Ga3O3(PO4) (R3m) was studied in r2SCAN meta-GGA, where its electrons per atom (filled shells, Ga 4s) equals 0.5, its band centre from the valence band top (filled shells, Ga 4s) equals -5.77 eV, its electrons per atom (filled shells, Ga 4p) equals 0.7, its band centre from the valence band top (filled shells, Ga 4p) equals -3.63 eV, its electrons per atom (filled shells, P 3p) equals 1.0 and its band centre from the valence band top (filled shells, P 3p) equals -5.12 eV. Within r2SCAN meta-GGA, K2UTeO7 (P21/c) is found to have an electrons per atom (filled shells, Te 5s) of 0.7, a band centre from the valence band top (filled shells, Te 5s) of -9.32 eV, an electrons per atom (filled shells, Te 5p) of 1.2, a band centre from the valence band top (filled shells, Te 5p) of -5.33 eV, an electrons per atom (filled shells, O 2p) of 4.8 and a band centre from the valence band top (filled shells, O 2p) of -2.28 eV. Within r²SCAN+U, Cr2P4O13 (P21/c) is found to have an electrons per atom (filled shells, Cr 3d) of 4.0, a band centre from the valence band top (filled shells, Cr 3d) of -2.35 eV, an electrons per atom (filled shells, P 3p) of 1.1, a band centre from the valence band top (filled shells, P 3p) of -6.44 eV, an electrons per atom (filled shells, O 2p) of 5.0 and a band centre from the valence band top (filled shells, O 2p) of -3.84 eV. Within r²SCAN+rVV10, RbNaLiAs (R3m) is found to have an electrons per atom (filled shells, Rb 4p) of 6.0, a band centre from the valence band top (filled shells, Rb 4p) of -12.13 eV, an electrons per atom (filled shells, As 4s) of 1.7, a band centre from the valence band top (filled shells, As 4s) of -9.01 eV, an electrons per atom (filled shells, As 4p) of 4.8 and a band centre from the valence band top (filled shells, As 4p) of -0.89 eV.